Compound  Space group  Case  Method  Remark  Result
amorphous Al$_{2}$O$_{3}$ with 7.2 F atoms/nm²  -  S atom (bonded to 2 H, and to Al of the surface; donating an H bond to F) of intact adsorbed H2S, coverage 0.90 × 10¹⁴ cm⁻²  HSE06 ΔSCF on r2SCAN+rVV10 geometries  its lab check passed, but had no case like this; one small patch, and a learned potential made the glass; the surface is metastable, as it has a lower form; a bond of the surface opens  S 2p3/2 binding energy (referenced to the vacuum level of the adsorbate-free surface, calibrated to one measured line) 171.19 eV
gaseous Zr(OEt)  -  name: ethoxozirconium  CCSD(T)//ωB97X-D3(BJ)  not checked against measurements  vertical ionization potential 6.11 eV; adiabatic ionization potential 6.06 eV; EA_vert 0.21 eV; adiabatic electron affinity 0.33 eV; first VDE of the corresponding monoanion 0.46 eV
4H-SiC (P63mc) with B on 1.56% of the Si sites (7.6×10²⁰ cm⁻³)  -  periodic array of neutral dopants, site beside 4 C (hexagonal), at the undoped r2SCAN lattice, site symmetry 3m, no spin-orbit coupling  TASK on r2SCAN geometries  not checked against measurements; another form is close in energy, and other methods may prefer it  dopant scattering strength for holes 0.14 eV from the band edge at scattering vector 0.59 Å⁻¹, as rms matrix element times cell volume 82 eV Å³
Si-terminated MoSi$_{2}$(10$\bar{1}$1) slab (hexagonal bulk structure) with MoO$_{2}$ adsorbed  -  -  RPBE//rev-vdW-DF2  the same calculation in rev-vdW-DF2 missed its lab check  E$_{ads}$ (negative if bound) -4.55 eV; formation energy, ΔE$_{form}$, using solid Mo, H$_{2}$O gas and H$_{2}$ gas as references -0.97 eV
amorphous indium gallium zinc oxide with an atomic ratio of In:Ga:Zn = 1:3:6  -  42 Zn atoms, undefected host, quenched structure no. 3  r2SCAN with semicore states  such values missed their lab check; a learned potential made the glass  mean absolute C_Q(⁶⁷Zn) (all sites) 25.3 MHz; mean zinc-67 quadrupolar coupling magnitude C_Q for the 36 atoms with 4 oxygen nearest neighbours 23.0 MHz; mean zinc-67 quadrupolar coupling magnitude C_Q for the 4 atoms with 5 oxygen nearest neighbours 29.2 MHz
the 180° domain wall on (10-10) in wurtzite Al0.574Mg0.213Hf0.213N  -  the zigzag inversion boundary IDB*, one random arrangement of 216 sites  r2SCAN+rVV10  -  unit-cell parameter a in the single-domain state 3.280 angstrom; unit-cell parameter c in the single-domain state 5.021 angstrom
low-density amorphous InGaZnO$_{4}$ (5.24 g/cm³)  -  Ga atom (bonded to 4 O at 1.83 to 1.90 Å), undefected host, quenched structure no. 7  LAK on r2SCAN geometries  such values missed their lab check; a learned potential made the glass  ⁷¹Ga quadrupolar coupling constant C_Q -16.0 MHz
amorphous indium gallium zinc oxide with an atomic ratio of In:Ga:Zn = 5:1:3  -  O atom (bonded to 3 In and 1 Zn; 3.78 Å from the defect) at an O vacancy holding one H (charge +1; as H on metal; the missing O was bonded to 3 In and 1 Zn; nearest metals Zn at 1.6 Å, In at 2.1 Å, In at 2.6 Å, Zn at 3.0 Å and In at 3.0 Å)  r2SCAN  such values missed their lab check; a learned potential made the glass  C_Q (e²qQ/h) of ¹⁷O -1.33 MHz; EFG tensor asymmetry 0.38
rock-salt MgO  -  N–vacancy complex (NO–VO), lowest-energy configuration for each charge state  HSE06  not checked against measurements  V$_{rel}$ (q = 0) 5.6 Å^3
gas-phase reaction SiH3I → SiH2 + HI  -  -  ωB97M(2)//PBE0-D3(BJ)  not checked against measurements; the saddle lies below the separated products  enthalpy of activation, ΔH‡, at T = 298 K for one step 286.0 kJ mol⁻¹
the gas-phase oxidative addition RhCp(CO) + HI → RhHCpI(CO)  -  -  ωB97X-D3(BJ)  -  molar reaction entropy Δ$_{r}$S at T = 298 K and p = 1 bar -154.3 J/(mol K); zero-point energy correction to the reaction enthalpy 15.4 kJ mol⁻¹
aqueous-phase Si–F bond scission in Si(OH)$_{3}$-F by water (aided by NH$_{3}$)  -  explicit solvation by 3 further H2O, 1 mol dm⁻³ etchant, by an associative mechanism  ωB97M-V/C-PCM//B3LYP-D4  this method missed its lab check  ΔG$_{RC}$ relative to isolated reactants (T = 25 °C) 16.9 kJ mol⁻¹; G(TS1) − G(separated reactants) for Si–O formation at 25 °C 42.5 kJ mol⁻¹; ΔG of the first intermediate (adduct) vs. separated reactants at 25 °C 28.0 kJ mol⁻¹; Gibbs energy ΔG of transition state 2 (transfer of hydrogen) relative to the infinitely separated reactants at 25 °C 34.9 kJ mol⁻¹; Gibbs energy ΔG of the 2nd intermediate (addition complex) relative to the infinitely separated reactants at 25 °C 11.6 kJ mol⁻¹; free energy of the third transition state (Si-F bond breaking) with respect to the isolated reactants at 25 °C 35.9 kJ mol⁻¹
SiHCl3 adsorbed on bare Mo(110)  -  coverage 0.89 per nm², intact  r2SCAN+rVV10  this method missed its lab check; at best metastable, as a reacted form is lower in r2SCAN+rVV10  adsorption energy E$_{ads}$ (negative = exothermic) -0.75 eV
pair of neutral Ni and Lu atoms in vacuum  -  lowest-energy electronic solution found, head-on encounter, energy as E$_{CM}$  scalar-relativistic CCSD(T)  not checked against measurements  r$_{min}$(E = 1 eV) 1.674 angstrom; r$_{min}$(E = 3 eV) 1.600 angstrom; r$_{min}$(E = 10 eV) 1.453 angstrom; r$_{min}$(E = 300 eV) 0.842 angstrom
gas-phase reaction Mo2F10 → 2 MoF5  -  -  CCSD(T)//PBE0-D3(BJ)  not checked against measurements; a ground state's spin is unsure  enthalpy change of dissociation at 298 K 134.3 kJ mol⁻¹
an isolated pair of neutral F and Ne atoms  -  lowest electronic state found, spin-unrestricted  scalar-relativistic Hartree-Fock  unlike r2SCAN's  number of excess majority-spin electrons at a distance of 0.4 Å 5; number of excess majority-spin electrons at a distance of 0.45 Å 3
the reaction Al(CH3)2ClF* → Al(CH3)2Cl* + F* on Al/Rh-terminated RhAl(110)  -  -  r2SCAN+rVV10//rev-vdW-DF2  this method puts whole depositions too far uphill  energy of reaction with all species adsorbed separately 0.44 eV
an isolated pair of neutral Sc and Sr atoms  -  lowest electronic state found, spin-unrestricted  scalar-relativistic ωB97M-V  unlike r2SCAN's  number of excess majority-spin electrons at a distance of 0.8 Å 1; number of excess majority-spin electrons at a distance of 2 Å 1; number of excess majority-spin electrons at a distance of 2.6 Å 3; number of excess majority-spin electrons at a distance of 2.8 Å 3; number of excess majority-spin electrons at a distance of 3 Å 3
2H-AlN  -  Li–O complex (LiAl–ON), lowest-energy configuration for each charge state  HSE06  not checked against measurements  relaxation volume in charge state -1 with the Fermi level at the valence band maximum 1.5 Å^3; relaxation volume ΔV$_{rel}$ of the -1 charge state, Fermi energy at the conduction band edge -5.5 Å^3; formation energy shift per percent of tensile biaxial (001) strain, q = -1, at E$_{F}$ = E$_{V}$ -158 meV/%; strain derivative of the defect formation energy for uniaxial stress along [100] (tensile strain positive), charge state -1, E$_{F}$ at the VBM, minimum over defect orientations -61 meV/%; max. dE_f/dε over orientations (uniaxial stress ∥ [100], tensile ε > 0, q = -1, E$_{F}$ = E$_{VBM}$) -46 meV/%
Si(110), with one H on each top Si atom  -  etch step (*Si)(*SiH)SiCl2 + Cl2(g) → (*SiH)SiCl3 + *SiCl (Cl2 breaking the Si-Si back bond; once the site has reacted with 1 HCl), 1.25 nm² cell  r2SCAN+rVV10  -  Si-Cl distance at the transition state (a bond that the reaction forms, shorter of two) 3.64 Å; Si-Cl distance at the transition state (a bond that the reaction forms, longer of two) 4.38 Å; scissile Cl–Cl bond length in the transition-state geometry 2.02 angstrom; scissile Si–Si bond length in the transition-state geometry 2.69 angstrom
α-quartz SiO$_{2}$  P3$_{2}$21  Ag in an interstitial position ($\mathrm{Ag_{i}}$), using elemental reference phases for the atomic chemical potentials  HSE06  a lower state may be missing; not checked against measurements  formation energy ΔE$_{f}$ with the Fermi level at the center of the bandgap 2.76 eV; preferred defect charge q with the electron chemical potential at mid-gap 1 e; formation energy at the VBM for charge state +2 -1.40 eV; formation energy at the VBM for charge state +1 -1.15 eV; formation energy at the VBM for charge state -1 11.00 eV
gaseous Ga(NMe2)2  -  name: bis(dimethylamido)gallium  B2GP-PLYP-D3(BJ)//ωB97X-D3(BJ)  not checked against measurements; spin-contaminated  vertical ionization potential 7.21 eV
gas-phase abstraction Co(acac)2 + H → Co(CH3C(O)CHC(CH2)O)(acac) + H2  -  acac: acetylacetonate  PW6B95-D3(BJ)//ωB97X-D3(BJ)  the same calculation in ωB97M-V missed its lab check on activation energies  activation enthalpy at 298 K (from separated reactants, quintet path) 18.3 kJ/mol
adlayer of hfac on Ir(111)  -  1.61 nm² cell, hfac: hexafluoroacetylacetonate  optB88-vdW//rev-vdW-DF2  not checked against measurements; a forced packing, past saturation  average formation energy per adsorbate at a coverage of 3.7 nm⁻², relative to gas-phase H$_{2}$O, CH$_{4}$, HF and H$_{2}$ 9.36 eV